Computed values

HF attack on a SiF3-OSiF3 cluster representing SiO2 with Si–O bond rupture in aqueous medium, 1 M etchant, 3 more waters treated explicitly, associative channel; LC-ωPBE-D3(BJ)/SMD//B3LYP-D4 (remark: this method missed its lab check); free energy of activation ΔG_act (25 °C, max. rise from reactants or any prior minimum): 28.9 kJ mol⁻¹; log10 of the per-bond transition state theory rate in s⁻¹ at 25 °C in 1 M etchant: 7.7
water-induced Ge–Si bond scission in aqueous GeH(SiH3)2-SiH3 (a molecular model of SiGe), extra explicit H2O: 3, medium: pure water, mechanism: direct with no adduct, not the lowest path found; PBE0-D3(BJ)/SMD//B3LYP-D4 (remark: this method missed its lab check; rough, as a constrained structure stands in for a saddle; ωB97M-V's barriers for Ge and SiGe are far above those from measured etch rates); free energy of activation ΔG_act (25 °C, max. rise from reactants or any prior minimum): 205.3 kJ mol⁻¹
the aqueous cleavage of the Ta-O bond of TaO(OH)2-OTaO(OH)2 (a cluster model of Ta2O5) by acid hydrolysis with H3O⁺, 6 further explicit waters, etchant at 1 mol/L, hydrolysis; r²SCAN-D4/SMD//B3LYP-D4 (remark: this method missed its lab check; the metal has fewer neighbors than in many solids, so may react far more easily than its film; the metal may hold too few waters; ωB97M-V's barriers on metals are below measured ones; forms with a further bridge, which can be much lower, were left out); free energy of activation ΔG_act (25 °C, max. rise from reactants or any prior minimum): 92.1 kJ mol⁻¹; log10 of the per-bond transition state theory rate in s⁻¹ at 25 °C in 1 M etchant: -3.3
splitting of Si(CH3)(OH)2–OSiH3 (a cluster mimicking low-k organosilica) at the Si–O bond by H2F3⁻ under aqueous conditions, 1 M etchant, 3 more waters treated explicitly, associative channel; LC-ωPBE-D3(BJ)/SMD//B3LYP-D4 (remark: this method missed its lab check); free energy of activation ΔG_act (25 °C, max. rise from reactants or any prior minimum): 61.2 kJ mol⁻¹; log10 of the per-bond transition state theory rate in s⁻¹ at 25 °C in 1 M etchant: 2.1
F⁻ attack on a SiF3-OSi(OH)3 cluster representing SiO2 with Si–O bond rupture in aqueous medium, 1 M etchant, 3 more waters treated explicitly, associative channel; LC-ωPBE-D3(BJ)/SMD//B3LYP-D4 (remark: this method missed its lab check); free energy of activation ΔG_act (25 °C, max. rise from reactants or any prior minimum): 37.9 kJ mol⁻¹; log10 of the per-bond transition state theory rate in s⁻¹ at 25 °C in 1 M etchant: 6.2
Ga–P oxidation by H2O2(aq) in GaP modeled as the Ga(OH)2(H2O)-PH2 cluster, 1 M etchant, +3 explicit H2O, multi-step oxidation; r²SCAN-D4/SMD//B3LYP-D4 (remark: this method missed its lab check; the metal has fewer neighbors than in many solids, so may react far more easily than its film; the metal may hold too few waters; ωB97M-V's barriers on metals are below measured ones); free energy of activation ΔG_act (25 °C, max. rise from reactants or any prior minimum): 66.4 kJ mol⁻¹; log10 of the per-bond transition state theory rate in s⁻¹ at 25 °C in 1 M etchant: 1.2
the aqueous cleavage of the Zn-O bond of Zn(OH)(H2O)2-OIn(OH)2(H2O) (a cluster model of an oxide of In, Ga, Zn or Sn, such as IGZO or ITO) by H3PO4, 3 further explicit waters, etchant at 1 mol/L, an alternative to the lowest path found, a path on which the metal first binds the new group; PBE0-D3(BJ)/SMD//B3LYP-D4 (remark: this method missed its lab check; the metal has fewer neighbors than in many solids, so may react far more easily than its film; the metal may hold too few waters; ωB97M-V's barriers on metals are below measured ones; forms with a further bridge, which can be much lower, were left out); free energy of activation ΔG_act (25 °C, max. rise from reactants or any prior minimum): 38.2 kJ mol⁻¹
In2O3 etching by aqueous HF2⁻ plus NH4⁺ (cluster In(OH)2(H2O)-OIn(OH)2(H2O), In-O bond broken), with 3 extra explicit solvent waters and 1 molar etchant (already assembled), an alternative to the lowest-lying pathway found, new ligand first attaches to the metal center; LC-ωPBE-D3(BJ)/SMD//B3LYP-D4 (remark: this method missed its lab check; the metal has fewer neighbors than in many solids, so may react far more easily than its film; the metal may hold too few waters; ωB97M-V's barriers on metals are below measured ones; forms with a further bridge, which can be much lower, were left out); free energy of activation ΔG_act (25 °C, max. rise from reactants or any prior minimum): 47.8 kJ mol⁻¹
aqueous cleavage of the B-O bond of B(OH)2-OSi(OH)3 (a cluster model of borosilicate glass) by water (helped by H2PO4⁻), 1 M etchant, 3 more waters treated explicitly, associative channel; r²SCAN-D4/SMD//B3LYP-D4 (remark: this method missed its lab check); free energy of activation ΔG_act (25 °C, max. rise from reactants or any prior minimum): 19.3 kJ mol⁻¹; log10 of the per-bond transition state theory rate in s⁻¹ at 25 °C in 1 M etchant: 9.4
aqueous cleavage of the Ge-S bond of Ge(OH)3-SGeH3 (a cluster model of sulfur-passivated germanium) by OH⁻, 1 M etchant, 3 more waters treated explicitly, associative channel; ωB97M-V/SMD//B3LYP-D4 (remark: this method missed its lab check); free energy of activation ΔG_act (25 °C, max. rise from reactants or any prior minimum): 42.4 kJ mol⁻¹; log10 of the per-bond transition state theory rate in s⁻¹ at 25 °C in 1 M etchant: 5.4; log k_2 (Eyring, per bond, k_2 in M⁻¹ s⁻¹, 25 °C, infinite dilution): 7.3
cleavage of the Si–O bond in Si(CH3)3-OSi(OH)3 (a model cluster for a silylated oxide or low-k dielectric) by aqueous OH⁻, 1 M etchant, 3 more waters treated explicitly, associative channel; ωB97M-V/SMD//B3LYP-D4 (remark: this method missed its lab check); free energy of activation ΔG_act (25 °C, max. rise from reactants or any prior minimum): 79.5 kJ mol⁻¹; log10 of the per-bond transition state theory rate in s⁻¹ at 25 °C in 1 M etchant: -1.1; log k_2 (Eyring, per bond, k_2 in M⁻¹ s⁻¹, 25 °C, infinite dilution): 0.7
H3O⁺-assisted cleavage of the Al–O bond by HF in water for the AlF2(H2O)-OAl(OH)2(H2O) cluster model of Al2O3, 3 additional explicit water molecules, 1 M preassociated etchant, incoming ligand binds to the metal first; ωB97M-V/SMD//B3LYP-D4 (remark: this method missed its lab check; the metal has fewer neighbors than in many solids, so may react far more easily than its film; the metal may hold too few waters; ωB97M-V's barriers on metals are below measured ones; forms with a further bridge, which can be much lower, were left out); free energy of activation ΔG_act (25 °C, max. rise from reactants or any prior minimum): 37.5 kJ mol⁻¹; log₁₀(k_TST/s⁻¹) per bond (25 °C, [preassociated etchant] = 1 M): 6.2
aqueous cleavage of the Si-O bond of SiF-O at a corner of the cage Si4O6, whose other corners bear H (a cluster model of SiO2) by F⁻, 3 extra explicit H2O, [etchant] = 1 M, associative alternative to the lowest pathway found; LC-ωPBE-D3(BJ)/SMD//B3LYP-D4 (remark: this method missed its lab check); free energy of activation ΔG_act (25 °C, max. rise from reactants or any prior minimum): 46.7 kJ mol⁻¹
the aqueous cleavage of the Si-O bond of SiF3-OSi(NH2)3 (a cluster model of silicon oxynitride) by OH⁻, 3 further explicit waters, etchant at 1 mol/L, an alternative to the lowest path found, associative path; ωB97M-V/SMD//B3LYP-D4 (remark: this method missed its lab check); free energy of activation ΔG_act (25 °C, max. rise from reactants or any prior minimum): 54.2 kJ mol⁻¹
aqueous-phase Si–N bond rupture by the F⁻ ion at a corner Si(OH)-NH linkage (silicon nitride modelled as a Si4(NH)6 cage with H on its other corners), 1 M etchant, 3 more waters treated explicitly, associative channel; ωB97M-V/C-PCM//B3LYP-D4 (remark: this method missed its lab check; ωB97M-V's Si-N barriers are far below those from measured etch rates); free energy of activation ΔG_act (25 °C, max. rise from reactants or any prior minimum): 59.0 kJ mol⁻¹; log10 of the per-bond transition state theory rate in s⁻¹ at 25 °C in 1 M etchant: 2.5
the aqueous cleavage of the Hf-O bond of Hf(OH)3-OZr(OH)3 (a cluster model of doped or mixed HfO2) by HF2⁻, 3 further explicit waters, etchant at 1 mol/L, a path on which the metal first binds the new group; PBE0-D3(BJ)/SMD//B3LYP-D4 (remark: this method missed its lab check; the metal has fewer neighbors than in many solids, so may react far more easily than its film; the metal may hold too few waters; ωB97M-V's barriers on metals are below measured ones; forms with a further bridge, which can be much lower, were left out); free energy of activation ΔG_act (25 °C, max. rise from reactants or any prior minimum): 54.4 kJ mol⁻¹; log10 of the per-bond transition state theory rate in s⁻¹ at 25 °C in 1 M etchant: 3.3